With r²SCAN, we obtain for monoclinic AlIn₃Sb₄ (space group Cm, monoclinic) a shortest Sb nearest-neighbour distance of 2.681 Å and a longest Sb bond length in the first coordination shell of 2.858 Å.
With PBEsol, we obtain for Al2AsSb (space group Cm) a shortest Sb nearest-neighbour distance of 2.604 Å and a longest Sb bond length in the first coordination shell of 2.681 Å.
Calculations on monoclinic GaIn₅Sb₆ (space group C2/m, monoclinic) with r²SCAN yield a shortest Sb nearest-neighbour distance of 2.881 Å and a longest Sb bond length in the first coordination shell of 3.098 Å.
Calculations on tetragonal NaNbO₆Sb₂ (space group P4mm, tetragonal) with PBE+D3(BJ) (remark: doubtful) yield a shortest Sb nearest-neighbour distance of 1.993 Å.
Calculations on rhombohedral Au₃Ba₂O₈Sb₃ (space group R32, rhombohedral) (under 7.5 GPa pressure) with PBE (remark: doubtful) yield a shortest Sb nearest-neighbour distance of 2.177 Å.
With PBE+D3(BJ), we obtain for monoclinic Bi₂Sb₄Se₂Te₇ (space group Cm, monoclinic) a shortest Sb nearest-neighbour distance of 2.802 Å and a longest Sb bond length in the first coordination shell of 3.217 Å.
With r²SCAN, we obtain for monoclinic Ge₂Sb₂Se₂Te₃ (space group Cm, monoclinic) a shortest Sb nearest-neighbour distance of 2.709 Å and a longest Sb bond length in the first coordination shell of 3.314 Å.
With PBE, we obtain for NaSb (space group P21/c) a shortest Sb nearest-neighbour distance of 2.893 Å and a longest Sb bond length in the first coordination shell of 3.400 Å.
With PBEsol, we obtain for monoclinic GaInPSb (space group Cm, monoclinic) a shortest Sb nearest-neighbour distance of 2.611 Å and a longest Sb bond length in the first coordination shell of 2.871 Å.
Calculations on monoclinic F₅MgSb (space group P2₁/c, monoclinic) with PBE yield a shortest Sb nearest-neighbour distance of 2.028 Å and a longest Sb bond length in the first coordination shell of 2.344 Å.
Calculations on Ba2Sb2O5 (space group P21/c) with r²SCAN yield a shortest Sb nearest-neighbour distance of 1.955 Å and a longest Sb bond length in the first coordination shell of 2.108 Å.
With PBE+D3(BJ), we obtain for monoclinic SSb₂Te₂ (space group C2/m, monoclinic) a shortest Sb nearest-neighbour distance of 2.641 Å and a longest Sb bond length in the first coordination shell of 3.156 Å.
Calculations on monoclinic Al₄As₃Ga₂Sb₃ (space group Cm, monoclinic) with PBEsol yield a shortest Sb nearest-neighbour distance of 2.605 Å and a longest Sb bond length in the first coordination shell of 2.670 Å.
Calculations on TaSbO5 (space group I4mm) (at 20 GPa) with PBEsol (remark: doubtful) yield a shortest Sb nearest-neighbour distance of 1.834 Å and a longest Sb bond length in the first coordination shell of 1.852 Å.
With r2SCAN+D3(BJ), we obtain for monoclinic S₃Sb₄Se₃ (space group P2₁/m, monoclinic) a shortest Sb nearest-neighbour distance of 2.464 Å and a longest Sb bond length in the first coordination shell of 3.474 Å.
Calculations on GaAl5Sb6 (space group Pm) with PBEsol yield a shortest Sb nearest-neighbour distance of 2.651 Å and a longest Sb bond length in the first coordination shell of 2.674 Å.
With PBEsol, we obtain for monoclinic AsIn₃PSb (space group Cm, monoclinic) a shortest Sb nearest-neighbour distance of 2.771 Å and a longest Sb bond length in the first coordination shell of 2.804 Å.
Calculations on beta-Sb2Te3 (space group C2/m) with PBE+D3(BJ) yield a shortest Sb nearest-neighbour distance of 2.873 Å and a longest Sb bond length in the first coordination shell of 3.289 Å.
Calculations on monoclinic Sb₄Se₃Te₃ (space group Pm, monoclinic) with PBE+D3(BJ) yield a shortest Sb nearest-neighbour distance of 2.634 Å and a longest Sb bond length in the first coordination shell of 3.527 Å.
With LDA, we obtain for monoclinic Al₃As₄Ga₅Sb₄ (space group Cm, monoclinic) a shortest Sb nearest-neighbour distance of 2.556 Å and a longest Sb bond length in the first coordination shell of 2.646 Å.
With LDA, we obtain for monoclinic LiSbSe₂ (space group Cm, monoclinic) a shortest Sb nearest-neighbour distance of 2.535 Å and a longest Sb bond length in the first coordination shell of 3.119 Å.
Calculations on monoclinic B₂InN₂Sb (space group Cm, monoclinic) with PBEsol yield a shortest Sb nearest-neighbour distance of 2.297 Å and a longest Sb bond length in the first coordination shell of 2.297 Å.